Computed values

crystal, space group, theory, remark, result
AgBr4HgLi, "I-4, No. 82", PET-OMat-S (machine-learned potential), -, elastic-constant Debye temperature TD 100.0 K
Cu5Ru, "C2/m, No. 12", DFT (PBEsol), -, elastic-constant Debye temperature TD 386.2 K
Ti4Si5Ge3, Cm, DFT (PBEsol), -, elastic-constant Debye temperature TD 596.7 K
AsSc3Se2, "C2/m, No. 12", DFT (PBEsol), -, elastic-constant Debye temperature TD 388.0 K
Cd3Mg2Se2Te3, "I-4m2, No. 119", DFT (PBEsol), -, elastic-constant Debye temperature TD 174.6 K
InNaS4Zn2, "Cm, No. 8", DFT (PBEsol), -, elastic-constant Debye temperature TD 235.3 K
GeSn2Te4, "C2/m, No. 12", DFT-LDA, -, elastic-constant Debye temperature TD 168.7 K
YNb2O6, C2/m, DFT (PBEsol), -, elastic-constant Debye temperature TD 439.4 K
C2SiZr4, "Cmcm, No. 63", DFT (r2SCAN), -, elastic-constant Debye temperature TD 536.1 K
Al3Ba2Pt2, "C2/m, No. 12", PET-MAD-S 1.6 (machine-learned potential), -, elastic-constant Debye temperature TD 238.1 K
CaO4, "P2/m, No. 10", DFT (PBEsol), -, elastic-constant Debye temperature TD 397.6 K
AgFeSc2, "P4/mmm, No. 123", DFT-LDA, -, elastic-constant Debye temperature TD 338.0 K
AgCuLi3O4, "Cm, No. 8", MACE-MPA-0 (machine-learned potential), -, elastic-constant Debye temperature TD 424.4 K
CoSiZr, "P21/m, No. 11", DFT (PBEsol), -, elastic-constant Debye temperature TD 485.4 K
AuCa2Pd, "Cmmm, No. 65", DFT (PBEsol), -, elastic-constant Debye temperature TD 226.3 K
Mo3Si3Ti2, "Ibam, No. 72", DFT (PBEsol), -, elastic-constant Debye temperature TD 571.8 K
NiPdSrZn, "R3m, No. 160", DFT (PBEsol), -, elastic-constant Debye temperature TD 260.9 K
Bi4Br3IPb8, "R-3m, No. 166", PET-MAD-S 1.6 (machine-learned potential), -, elastic-constant Debye temperature TD 119.3 K
Ba4Sr2Ca3, C2/m, DFT (PBEsol), -, elastic-constant Debye temperature TD 124.0 K
As4In4MgSe4Zn3, "R3m, No. 160", PET-OMat-S (machine-learned potential), -, elastic-constant Debye temperature TD 239.6 K
FGaMoO4, "P4/nmm, No. 129", DFT (PBEsol), -, elastic-constant Debye temperature TD 456.9 K
LaSSeTl, "R3m, No. 160", DFT (PBEsol), -, elastic-constant Debye temperature TD 195.2 K
nickel sulfarsenide, "Pca21, No. 29", DFT (PBEsol), -, elastic-constant Debye temperature TD 442.5 K
CuScY, "I4mm, No. 107", DFT (PBEsol), -, elastic-constant Debye temperature TD 291.6 K
Ga2SrZn, "Cmcm, No. 63", DFT (PBEsol), -, elastic-constant Debye temperature TD 259.7 K
Al2Pd8Sb, "C2/m, No. 12", DFT (PBEsol), -, elastic-constant Debye temperature TD 276.0 K
NbRb3SSeTe2, "Cm, No. 8", hybrid DFT (HSE06), -, elastic-constant Debye temperature TD 114.4 K
In2Ga3As3Sb2, Imm2, DFT (PBEsol), -, elastic-constant Debye temperature TD 255.4 K
GeMg2O6Si, "Cm, No. 8", rigid-ion Morse (force field), doubtful: it relaxed to a cell whose proportions differ from the given one's by over 8%, elastic-constant Debye temperature TD 611.2 K
MgAl2GeO6, C2/c, DFT (PBEsol), -, elastic-constant Debye temperature TD 592.0 K
Al2O6PbSn, "Amm2, No. 38", DFT (PBEsol), -, elastic-constant Debye temperature TD 360.6 K; directional harmonic mean hole mass ⟨1/mh*⟩⁻¹ 1.282 m₀
Al3As5Ga2, "Cm, No. 8", PET-OMAD-S (machine-learned potential), -, elastic-constant Debye temperature TD 339.0 K